Simulation summary

When VW<sub>4</sub>Si<sub>10</sub> (I4/mmm) is calculated with r2SCAN, the unscreened Drude ħω_p is 2.73 eV, the lowest bare plasma energy over all polarisations is 2.03 eV, the absorptance averaged over the solar spectrum in the opaque limit is 56 %, the VLT (10 nm film) is 24 %, the energy width ΔE of the hyperbolic window is 0.00 eV and the mean imaginary dielectric constant ε₂ due to interband transitions at wavelengths of 800 to 2500 nm is 9.1.